Computed values

Formula; System; Functional; Remark; ΔG_RC relative to isolated reactants (T = 25 °C) [kJ/mol]; Gibbs free energy of the first transition state (Si-F bond formation and 2 H transfers) relative to the separated reactants at 25 °C [kJ/mol]; ΔG(separated reactants → intermediate adduct) at 25 °C [kJ/mol]; ΔG‡ of the second TS (Si–Ge scission with H transfer, 25 °C) measured from the separated reactants [kJ/mol]; ΔG of the product complex vs. separated reactants (25 °C) [kJ/mol]
aqueous cleavage of the Si-Ge bond of Si(OSiH3)(GeH3)2-GeH3 (a cluster model of SiGe under its native oxide) by HF; explicit solvation by 3 further H2O, 1 mol dm⁻³ etchant, by an associative mechanism; r²SCAN-D4/SMD//B3LYP-D4; this method missed its lab check; 27.3; 61.6; 64.1; 80.7; -41.6